First-principles data

stibnite antimony(III) sulfide (space group Pnma), interstitial tantalum; G0W0 from r2SCAN + r2SCAN+rVV10 relaxation energies (remark: a lower state may be missing; spin-orbit coupling matters here, and is left out; less sure for a partly filled d or f shell; not converged with the cell's size; not checked against measurements); transition level above valence band (+3/+1) 1.12 eV; transition level above valence band (+1/-1) 1.35 eV
luzonite-type Ga$_{3}$AlAs$_{4}$, rhodium replacing gallium, ordered alloy; r2SCAN with HSE06 band edges (remark: less sure for a partly filled d or f shell; a charge may not be stable); transition level above valence band (+2/+1) 0.13 eV; transition level below conduction band (+2/+1) 1.54 eV; transition level above valence band (-1/-2) 1.65 eV; transition level below conduction band (-1/-2) 0.02 eV
rock-salt PbSe (space group Fm-3m), In on Pb's site; hybrid DFT (HSE06) (remark: spin-orbit coupling matters here, and is left out; this method missed its lab check); transition level above valence band (+1/-1) 0.56 eV; transition level below conduction band (+1/-1) 0.16 eV
cubic dysprosium(III) oxide, carbon replacing oxygen; hybrid DFT (HSE06) (remark: an unsure finite-size correction; the host's gap may be too narrow; 4f levels left out); transition level above valence band (+6/+4) 1.37 eV; transition level below conduction band (+6/+4) 4.09 eV
tetragonal rutile stannic oxide, zinc-antimony pair (Zn$_\text{Sn}$–Sb$_\text{Sn}$), lowest-energy configuration for each charge state; DD-r2SCAN (remark: not checked against measurements); transition level above valence band (+1/0) 1.14 eV; pressure coefficient of the transition level's height above the valence band (+1/0) -4 meV/GPa; pressure coefficient of the transition level's depth below the conduction band (+1/0) 58 meV/GPa
one extra Be atom in porous carbon-doped silicon oxide (SiCOH) with two methyl groups for each three Si, ensemble mean over amorphous models, lowest-energy site in each; DFT (r2SCAN) (remark: not checked against measurements; the glass is a bond-switching model); transition level above valence band (+2/0) 2.40 eV
CO occupying one S site in an unsupported 1T-phase SnS$_{2}$ monolayer; dielectric-dependent range-separated hybrid r2SCAN (remark: the defect holds the carrier little better than the perfect sheet does; the same atoms are lower as another defect; a charge is only barely stable; such values missed their lab check); transition level above valence band (+2/+1) 0.65 eV; transition level below conduction band (+2/+1) 2.93 eV; transition level relative to the vacuum level (+2/+1) -7.38 eV
an extra W atom in hydrogenated amorphous silicon carbide (SiC:H) with 42% H, mean over cells' lowest sites; PBEsol on r2SCAN geometries (remark: not checked against measurements; the glass is a bond-switching model; charge or spin leaves the guest in some cells; inside a band); transition level above valence band (+3/+2) -1.01 eV
alpha-gallium(III) nitride, vacancy-arsenic pair (V$_\text{N}$–As$_\text{N}$), total magnetic moment 1 μB for q = 0 and 0 μB for q = -1; DD-r2SCAN; transition level above valence band (0/-1) 3.07 eV; transition level below conduction band (0/-1) 0.62 eV
beta-trisilicon tetranitride, vacancy-phosphorus pair (V$_\text{N}$–P$_\text{Si}$), N site, CN = 3 (Si), d$_{avg}$ = 1.74 Å, M = 1 μB (q = -1), 0 μB (q = -2); DD-r2SCAN (remark: one charge is never the lowest (negative U)); transition level above valence band (-1/-2) 4.86 eV; transition level below conduction band (-1/-2) 2.09 eV
sinoite (disilicon dinitride oxide), nitrogen-nitrogen pair (N$_\text{O}$–N$_\text{O}$), lowest-energy configuration for each charge state; DFT (r2SCAN) (remark: one charge would lose its carrier to a band; not checked against measurements); transition level above valence band (+2/+1) -0.40 eV; pressure coefficient of the transition level's height above the valence band (+2/+1) 2 meV/GPa; pressure coefficient of the transition level's depth below the conduction band (+2/+1) 64 meV/GPa
extra Rh atom in amorphous SiOₓ with x = 1.75, ensemble mean over amorphous models, lowest-energy site in each; DFT (r2SCAN) (remark: not checked against measurements; the glass is a bond-switching model; charge or spin leaves the guest in some cells; an electronic state is unsure; inside a band); transition level above valence band (+3/+2) -1.12 eV
Ru interstitial in a-Ge$_{2}$As$_{3}$Se$_{5}$, ensemble mean over amorphous models, lowest-energy site in each; PBEsol on r2SCAN geometries (remark: not checked against measurements; a learned potential made the glass; the guest binds to a flaw of the glass in some cells; charge or spin leaves the guest in some cells); transition level above valence band (0/-1) 0.80 eV
InAl$_{3}$P$_{4}$ (space group P$\bar{4}$3m), interstitial tungsten, ordered alloy; DD-RSH-CAM (remark: a lower state may be missing; spin-orbit coupling matters here, and is left out; less sure for a partly filled d or f shell; this method missed its lab check); transition level above valence band (+3/+2) 0.35 eV; transition level below conduction band (+3/+2) 2.20 eV; transition level above valence band (+2/+1) 0.88 eV; transition level below conduction band (+2/+1) 1.67 eV; transition level above valence band (+1/0) 1.42 eV; transition level below conduction band (+1/0) 1.13 eV
alpha-quartz germanium oxide (space group P3$_{1}$21), magnesium replacing germanium, total magnetization (μB): 4 for q = +2, 3 for q = +1, metastable minimum for q = +1; HISS (remark: it has rearranged away from the named sites; the same atoms are lower as another defect; the spin is unsure; this method missed its lab check); transition level above valence band (+2/+1) 1.52 eV; transition level below conduction band (+2/+1) 5.40 eV
zinc-blende aluminium phosphide (space group F$\bar{4}$3m), iridium replacing aluminum; r2SCAN with HSE06 band edges (remark: spin-orbit coupling matters here, and is left out; less sure for a partly filled d or f shell); transition level above valence band (+2/+1) 0.47 eV; transition level below conduction band (+2/+1) 1.82 eV; transition level above valence band (+1/0) 1.14 eV; transition level below conduction band (+1/0) 1.14 eV; transition level above valence band (0/-1) 1.64 eV; transition level below conduction band (0/-1) 0.64 eV